{"compound": "BN (boron nitride)", "system": "O-on-N substitution in a sheet, 1/16 substitution", "method": "r²SCAN", "total spin magnetic moment of the cell [Bohr magnetons]": 1, "largest local magnetic moment (spin contribution) [Bohr magnetons]": 0.040}
{"compound": "willemite-II silicon nitride", "system": "Ga-on-Si substitution, with 8.33% gallium", "method": "HSE06+D3(BJ)", "remark": "doubtful", "total spin magnetic moment of the cell [Bohr magnetons]": 0.209, "largest local magnetic moment (spin contribution) [Bohr magnetons]": 0.019}
{"compound": "marcasite-type ruthenium diarsenide", "space_group": "Pnnm, orthorhombic", "system": "neutral interstitial N, 24 atoms/cell", "method": "GGA-PBEsol", "remark": "doubtful: the moment doesn't fit the electron count, so bands are partly filled on this k-mesh", "total spin magnetic moment of the cell [Bohr magnetons]": 0.757, "largest local magnetic moment (spin contribution) [Bohr magnetons]": 0.170}
{"compound": "trigonal ScAl2Ga3As6", "space_group": "P31m, trigonal", "system": "Ti-on-Al substitution, 1/6 substitution", "method": "revPBE", "remark": "doubtful: the moment doesn't fit the electron count, so bands are partly filled on this k-mesh", "total spin magnetic moment of the cell [Bohr magnetons]": 0.755, "largest local magnetic moment (spin contribution) [Bohr magnetons]": 0.618}
{"compound": "CdHgZn3S5", "space_group": "R3m", "system": "Ga substituting for Zn (site 1 of 3), 16.7% Ga", "method": "GGA-PBEsol", "remark": "doubtful", "total spin magnetic moment of the cell [Bohr magnetons]": 0.102, "largest local magnetic moment (spin contribution) [Bohr magnetons]": 0.028}
{"compound": "orthorhombic tridymite (silica)", "space_group": "C222_1, orthorhombic", "system": "neutral interstitial Cu, 36 atoms/cell", "method": "GGA-PBE", "total spin magnetic moment of the cell [Bohr magnetons]": 1, "largest local magnetic moment (spin contribution) [Bohr magnetons]": 0.897}
{"compound": "cubic boron arsenide", "space_group": "F-43m, cubic", "system": "neutral native As interstitial, 32 atoms/cell", "method": "GGA-PBEsol", "remark": "doubtful: the moment doesn't fit the electron count, so bands are partly filled on this k-mesh", "total spin magnetic moment of the cell [Bohr magnetons]": 0.777, "largest local magnetic moment (spin contribution) [Bohr magnetons]": 0.087}
{"compound": "trigonal TiPb2S6", "space_group": "P-3m1, trigonal", "system": "N-on-S substitution (site 1 of 3), with 16.7% nitrogen", "method": "DFT-LDA", "remark": "doubtful: the moment doesn't fit the electron count, so bands are partly filled on this k-mesh", "total spin magnetic moment of the cell [Bohr magnetons]": 0.881, "largest local magnetic moment (spin contribution) [Bohr magnetons]": 0.527}
{"compound": "rhombohedral Al2O3 (alumina)", "space_group": "R-3, rhombohedral", "system": "Ce-on-Al substitution (site 2 of 3), 1/16 substitution", "method": "GGA-PBE", "total spin magnetic moment of the cell [Bohr magnetons]": 0.998, "largest local magnetic moment (spin contribution) [Bohr magnetons]": 0.966}
{"compound": "triclinic In6AlP2As5", "space_group": "P1, triclinic", "system": "neutral vacancy on the In sublattice (site 6 of 6), 28 atoms/cell", "method": "GGA-PBEsol", "remark": "doubtful", "total spin magnetic moment of the cell [Bohr magnetons]": 0.438, "largest local magnetic moment (spin contribution) [Bohr magnetons]": 0.110}
{"compound": "AlN (aluminum nitride)", "system": "Zn-on-Al substitution, 1/24 substitution", "method": "vdW-DF-cx", "total spin magnetic moment of the cell [Bohr magnetons]": 0.925, "largest local magnetic moment (spin contribution) [Bohr magnetons]": 0.289}
{"compound": "NASICON-type RbSn2P3O12", "system": "Bi-on-Sn substitution (site 2 of 2), 1/4 substitution", "method": "GGA-PBEsol", "total spin magnetic moment of the cell [Bohr magnetons]": 1, "largest local magnetic moment (spin contribution) [Bohr magnetons]": 0.166}
{"compound": "Cs2HgF4", "space_group": "I4/mmm", "system": "S substituting for F (next to 1 Hg), under -1.5% of biaxial strain in the (001) plane (on the ordered crystal's own axes), 1 in 20", "method": "DFT-LDA", "total spin magnetic moment of the cell [Bohr magnetons]": 1, "largest local magnetic moment (spin contribution) [Bohr magnetons]": 0.324}
{"compound": "Ruddlesden–Popper Sr3Ti2O7", "system": "Fe-on-Ti substitution, 1/4 substitution", "method": "GGA-PBEsol", "total spin magnetic moment of the cell [Bohr magnetons]": 1.999}
{"compound": "rhombohedral ordered Ge1.5Si1.5N4", "space_group": "R-3m, rhombohedral", "system": "neutral vacancy on the Si sublattice, 28 atoms/cell", "method": "GGA-PBEsol", "remark": "doubtful: the moment doesn't fit the electron count, so bands are partly filled on this k-mesh", "total spin magnetic moment of the cell [Bohr magnetons]": 1.244, "largest local magnetic moment (spin contribution) [Bohr magnetons]": 0.100}
{"compound": "tetragonal K2PtCl4 (potassium tetrachloroplatinate)", "space_group": "P4/mmm, tetragonal", "system": "Sb-on-Pt substitution, 1/4 substitution", "method": "r²SCAN", "total spin magnetic moment of the cell [Bohr magnetons]": 1, "largest local magnetic moment (spin contribution) [Bohr magnetons]": 0.289}
{"compound": "MnBi2Te4", "system": "Sn-on-Bi substitution in a sheet, with 25% tin", "method": "GGA-PBEsol", "total spin magnetic moment of the cell [Bohr magnetons]": 9, "largest local magnetic moment (spin contribution) [Bohr magnetons]": 3.970}
{"compound": "trigonal GaP (gallium phosphide)", "space_group": "P3m1, trigonal", "system": "Pb-on-Ga substitution, 1/18 substitution", "method": "GGA-PBE", "remark": "doubtful", "total spin magnetic moment of the cell [Bohr magnetons]": 0.500, "largest local magnetic moment (spin contribution) [Bohr magnetons]": 0.042}